Simulation summary

CsSr2Nb3O10 (space group P4/mmm), Ir substituting for Nb (6-fold site), 1 in 6
functional: PBEsol+SOC
remark: doubtful: the moment doesn't fit the electron count, so bands are partly filled on this k-mesh
net magnetic moment of the simulation cell (spin only): 1.746 μ_B
largest local spin magnetic moment μ_spin: 0.848 μ_B
maximum on-site orbital magnetic moment (absolute value): 0.083 μ_B